Simulation summary

| formula | symmetry | system | method | result |
|---|---|---|---|---|
| cubic rubidium cadmium fluoride | Pm3̄m | (110)-plane biaxial strain: -0.75% | r2SCAN meta-GGA | me* 0.44 m_0 |
| AuAg2CuIn12 | Pmm2 | -1.6% biaxial strain in the (100) plane | GGA-PBEsol | density of electronic states g(E) within roughly 0.4 eV on either side of the Fermi level 0.340 states/eV per atom; mean in-plane stress σ∥ (positive = tensile) -1.211 GPa |
| monoclinic ordered SnS₀.₁₂₅Se₀.₈₇₅ | Pm | constrained to the Ge₈SSe₇ lattice | rev-vdW-DF2 | average nearest-neighbor distance ⟨dNN⟩ 2.699 Å; average distance from the Sn site to its 3 nearest neighbors 2.734 Å |
| tetragonal ordered Cd₀.₅Zn₀.₅O | P4̄m2 | (100)-plane biaxial strain: +0.5% | GGA-PBEsol | atomic volume 14 A^3/atom |